PtAl2 (platinum dialuminide) (Fm-3m, No. 225), vacancy-mediated Ta diffusion, Al sublattice, paired with V_Al, rich limits at the elemental references or the onset of spontaneous vacancy formation, other compounds not considered by r2SCAN (remark: this method missed its lab check; diffusion in real samples may be far faster) -> activation energy for diffusion including vacancy formation in the platinum-rich limit 2.34 eV, activation energy for diffusion including vacancy formation in the aluminum-rich limit 3.79 eV